DFT results

Formula	Symmetry	Theory	Formation energy per atom [eV atom⁻¹]
ZnPt3B	R-3m	r²SCAN	-0.43
Co4Fe5	I4/mmm	r²SCAN	-0.15
Zn2Cu15La2	R-3m	r²SCAN	-0.10
Dy2SeS	R-3m	r²SCAN	-2.17
PtB26N27	P1	r2SCAN+rVV10	-1.25
Mn4BaNaAs4	Cmmm	r²SCAN	-0.76
Ni2Ac	Fd-3m	r²SCAN	-0.07
Ag3VO4	C2/c	r2SCAN+rVV10	-1.27
Cd2GeSiP4	I-4	HSE	-0.22
chalcopyrite SnMgAs2	-	r2SCAN+rVV10	-0.40
ZrHf2O	Cc	r²SCAN	-1.48
HfY7Si8O28	P1	r²SCAN	-3.44